{"compound": "hexagonal ZnO (11-20) on an orthorhombic Bi2TeO6 (010) substrate", "method": "r2SCAN+rVV10", "work per unit area to separate the interface into two free surfaces [J m⁻²]": 2.22, "smallest cross-interface atomic separation [Å]": 1.96, "dipole-induced potential shift at the interface [eV]": -0.860}
{"compound": "cubic SrF2 (110) on a tetragonal PbTiO3 (100) substrate", "method": "r2SCAN+rVV10", "work per unit area to separate the interface into two free surfaces [J m⁻²]": 1.38, "smallest cross-interface atomic separation [Å]": 1.98, "dipole-induced potential shift at the interface [eV]": -0.757}
{"compound": "tetragonal CrO2 (100) on an orthorhombic Ru2Si (010) substrate", "method": "r2SCAN+rVV10", "work per unit area to separate the interface into two free surfaces [J m⁻²]": 2.68, "smallest cross-interface atomic separation [Å]": 1.72, "contact potential [eV]": 1.46}
{"compound": "orthorhombic LaYO3 (100)/cubic ZnGa2O4 (110) heterostructure", "method": "r2SCAN+rVV10 with HSE06 band edges", "E_v(film) - E_v(substrate) [eV]": -0.0534, "E_c(film) - E_c(substrate) [eV]": 1.88}